Crystal  Space group  Method  Result  measured
Tm4Pd3Ge  Pmm2  r2SCAN meta-GGA  density 10.34 g/cm3; energy relative to the most stable decomposition products 24 meV per atom; DOS at E_F 0.62 per eV per atom  -
olivine cobalt orthosilicate  -  r2SCAN meta-GGA  density 4.77 g/cm3; energy relative to the most stable decomposition products 47 meV per atom; cohesion energy 5.54 eV per atom  density 4.702 g/cm³ (olivine, 298 K, X-ray)
Ir3Si5  P2_1/c  r2SCAN meta-GGA  density 10.07 g/cm3; energy relative to the most stable decomposition products -48 meV per atom; cohesion energy 6.25 eV per atom  density 10.17 g/cm³ (monoclinic)
Sn3Te4  R-3m  r²SCAN+rVV10  density 6.44 g/cm3; energy relative to the most stable decomposition products -1 meV per atom; cohesion energy 3.17 eV per atom; DOS at E_F 0.56 per eV per atom  -
As8S3  R-3m  r²SCAN+D4  density 4.73 g/cm3; energy relative to the most stable decomposition products 61 meV per atom; DOS at E_F 0.09 per eV per atom  -
Ca4O9Ta2  P-3c1  r2SCAN meta-GGA  density 5.49 g/cm3; energy relative to the most stable decomposition products 16 meV per atom; cohesion energy 6.63 eV per atom  -
AlB2-type CaGa2  P6/mmm  r2SCAN meta-GGA  density 4.35 g/cm3; energy relative to the most stable decomposition products 20 meV per atom; cohesion energy 3.17 eV per atom; DOS at E_F 0.45 per eV per atom  -
Bi10Te3  R-3m  HSE06+D3  density 9.58 g/cm3; energy relative to the most stable decomposition products 2 meV per atom  -
AlEr6Ga2  Pnma  r²SCAN+rVV10  density 8.85 g/cm3; energy relative to the most stable decomposition products 22 meV per atom; DOS at E_F 0.74 per eV per atom  -
kesterite Ag2ZnGeS4  I-4  r²SCAN+rVV10  density 4.73 g/cm3; energy relative to the most stable decomposition products -10 meV per atom; cohesion energy 3.52 eV per atom  Ag2ZnGeS4 (tetragonal): density 4.6799 g/cm³ (calculated from X-ray lattice parameters)
HfP2S6  Fdd2  r²SCAN+rVV10  density 3.06 g/cm3; energy relative to the most stable decomposition products -19 meV per atom; cohesion energy 4.36 eV per atom  -
SeTe2  P6_3mc  r2SCAN meta-GGA  density 5.79 g/cm3; energy relative to the most stable decomposition products 65 meV per atom; cohesion energy 2.31 eV per atom  -
ErTl  Pm-3m  r2SCAN meta-GGA  density 11.79 g/cm3; energy relative to the most stable decomposition products 24 meV per atom; DOS at E_F 0.72 per eV per atom  -
AlFeNb6  Pm-3  r2SCAN meta-GGA  density 7.83 g/cm3; energy relative to the most stable decomposition products 27 meV per atom; cohesion energy 5.97 eV per atom; DOS at E_F 0.76 per eV per atom  -
BaPd3Sb  Imma  r2SCAN meta-GGA  density 7.99 g/cm3; energy relative to the most stable decomposition products 41 meV per atom; cohesion energy 4.08 eV per atom; DOS at E_F 0.34 per eV per atom  -
Sc2Rh3Zn  P-3m1  r2SCAN meta-GGA  density 8.39 g/cm3; energy relative to the most stable decomposition products -16 meV per atom; cohesion energy 5.23 eV per atom; DOS at E_F 0.24 per eV per atom  -
Hf8NNi4  Imma  r2SCAN meta-GGA  density 12.73 g/cm3; energy relative to the most stable decomposition products 32 meV per atom; cohesion energy 6.33 eV per atom; DOS at E_F 0.68 per eV per atom  -
calcium manganite  Pnma  r2SCAN meta-GGA  density 4.64 g/cm3; energy relative to the most stable decomposition products 5 meV per atom; cohesion energy 5.39 eV per atom  -
O3Rb2Zn2  C2/m  vdW-DF3-opt2  density 5.07 g/cm3; energy relative to the most stable decomposition products 11 meV per atom  -
Dy2Fe3Ni  R-3m  r2SCAN meta-GGA  density 9.44 g/cm3; energy relative to the most stable decomposition products 68 meV per atom; DOS at E_F 0.69 per eV per atom  -
Mg3S4Zn  Pmn2_1  r2SCAN meta-GGA  density 2.52 g/cm3; energy relative to the most stable decomposition products 26 meV per atom; cohesion energy 3.78 eV per atom  -
CaCuSn  P6_3/mmc  r2SCAN meta-GGA  density 5.46 g/cm3; energy relative to the most stable decomposition products 57 meV per atom; cohesion energy 3.52 eV per atom; DOS at E_F 0.49 per eV per atom  -
Mn6AlGe  P4/mmm  r2SCAN meta-GGA  density 6.39 g/cm3; energy relative to the most stable decomposition products 4 meV per atom; cohesion energy 3.52 eV per atom; DOS at E_F 0.49 per eV per atom  -
CoMn3Nb2  P6_3/mmc  r2SCAN meta-GGA  density 8.10 g/cm3; energy relative to the most stable decomposition products 40 meV per atom; cohesion energy 4.63 eV per atom; DOS at E_F 0.79 per eV per atom  -
beta-molybdenum disilicide  P6_222  r2SCAN meta-GGA  density 6.33 g/cm3; energy relative to the most stable decomposition products 30 meV per atom; cohesion energy 5.43 eV per atom  density 6.29 g/cm³ (C40, hexagonal, X-ray)
Ga5Zr3  Cmcm  revTPSS  density 7.42 g/cm3; DOS at E_F 0.36 per eV per atom  -
Ge5La5Si2  C2/m  r2SCAN meta-GGA  density 6.15 g/cm3; energy relative to the most stable decomposition products 39 meV per atom; cohesion energy 4.86 eV per atom; DOS at E_F 0.44 per eV per atom  -
Ti5NbC3  C2/m  r²SCAN+rVV10  density 5.09 g/cm3; energy relative to the most stable decomposition products 53 meV per atom; cohesion energy 6.77 eV per atom; DOS at E_F 0.45 per eV per atom  -
Co2CuO8P2  P-1  r²SCAN+U  density 4.26 g/cm3; energy relative to the most stable decomposition products -11 meV per atom  -
Ag2CdSiS4  Pc  r²SCAN+rVV10  density 4.58 g/cm3; energy relative to the most stable decomposition products -10 meV per atom; cohesion energy 3.66 eV per atom  -
AlScZn  Immm  r2SCAN meta-GGA  density 4.29 g/cm3; energy relative to the most stable decomposition products 22 meV per atom; cohesion energy 3.50 eV per atom; DOS at E_F 0.57 per eV per atom  -
Sn2Te3Tl  P-3m1  r²SCAN+rVV10  density 7.10 g/cm3; energy relative to the most stable decomposition products 6 meV per atom; cohesion energy 3.10 eV per atom; DOS at E_F 0.49 per eV per atom  -